DFT results

hybrid DFT (HSE06) gives Al₃InSb₄ (space group Pmm2) a calculated direct gap Eg,dir of 1.663 eV.

MACE-MPA-0 (machine-learned potential) predicts that NiCuLa₃ (space group Cmcm) has a highest zone-center phonon frequency of the computed cell of 108.6 cm⁻¹.

DFT (PBEsol) predicts that NaP₃ (space group I4/mcm) has a calculated band-gap energy of 0.00 eV.

DFT (PBEsol) predicts that W2Ir3Zn (space group P4/mmm) (remark: without LO-TO splitting) has a highest phonon wavenumber at q = 0 (without LO–TO splitting) of 225 cm⁻¹.